DFT results

Compound; Theory; Remark; Result
F on O's site in amorphous InGaZnO4 of low density (5.24 g/cm³); DD-PBE0; "a learned potential made the glass; not checked against measurements; some of its traps are shallow in r2SCAN, and may ionise in a larger cell"; standard deviation over sites of the transition level (+1/-1) 0.19 eV
H interstitial in amorphous In-Ga-O (In:Ga = 1:2); DD-PBE0; "a learned potential made the glass; not checked against measurements"; standard deviation over sites of the transition level (+1/-1, counting only the hydride at -1) 0.20 eV